PBEsol run on Ga5AlN4As2 (P3m1) finished: shear modulus (Hill average) = 55.54 GPa, Young's modulus (Hill average) = 143.6 GPa, elastic constant C11 = 189.4 GPa, elastic constant C12 = 61.88 GPa, elastic constant C13 = 76.82 GPa, elastic constant C33 = 236.2 GPa
PBE run on GeSi3O8 (P-4), +3% uniaxial strain along [100] finished: mean electron effective mass = 0.60 m_e